According to r2SCAN+rVV10, polar orthorhombic (Pca21) ZrO2 ((101) film at +3% biaxial strain) has an average bond length of Zr of 2.156 angstrom.
At the r2SCAN+rVV10 level, perovskite SrZrO3 with 1 Bi for Sr and 1 Na for Sr in 8 formula units (lowest arrangement found, stress-free, space group P1) (remark: not checked against measurements; functionals give different space groups) shows an average Zr bond length of 2.097 angstrom, a d<sub>min</sub> of Zr bonds of 2.027 angstrom, an effective CN of Zr atoms of 5.9, a largest zirconium shift from the ideal position of 0.12 angstrom and a largest oxygen shift from the ideal position of 0.58 angstrom.